Simulation summary

| formula | symmetry | system | measured | theory | remark | result |
|---|---|---|---|---|---|---|
| Al2NP | P3m1 | - | - | PET-OMAD-S (machine-learned potential) | - | G_Hill 45.01 GPa; Young's modulus (Voigt–Reuss–Hill average) 118.8 GPa; stiffness matrix element C11 166.2 GPa; stiffness matrix element C12 75.66 GPa; stiffness matrix element C13 64.65 GPa; stiffness matrix element C33 263.1 GPa |
| CdSnF6 | R-3 | neutral Sn-on-Cd antisite, 32-atom cell, from the pure elements | - | SevenNet-0 (machine-learned potential) | - | ΔEf -0.2 eV |
| ordered InP0.5Sb0.5 | R3m | silicon at the phosphorus position, dopant: Si, 14.3% | - | GGA-PBEsol | - | a-axis lattice constant 4.355 angstrom; c lattice constant 21.84 angstrom; average nearest-neighbor distance at the 4-coordinate dopant site 2.589 angstrom; relative variation of the volume per atom 0.116 % |
| brookite TiO2 | Pbca | (010) surface, 13.8 Å film | TiO2 (brookite, Pbca): mean surface energy = 1 J/m² (calorimetry) | Buckingham (force field) | - | surface energy γ 2.2 J/m2 |
| ZrCo2Si2 | I4/mmm | (100) facet, 9.3 Å thick | - | GGA-PBE | - | work function Φ 4.3 eV |
| Ta2HfC3 | P-3m1 | - | - | PET-OMat-S (machine-learned potential) | - | formation enthalpy -0.8 eV/atom |
| Ti3Mo3Al2C4 | P3m1 | neutral Ti vacancy (site 2 of 3), 48-atom cell, from the pure elements | - | RPBE | doubtful: it includes the strain energy of another functional's geometry | ΔEf 3.6 eV |
| ordered Hf0.5Ti0.5O2 | - | (100)-cut slab, approximately 12 Å thick, indexed in the unit cell of the ordered structure | - | GGA-PBE | - | ionization energy 7.2 eV |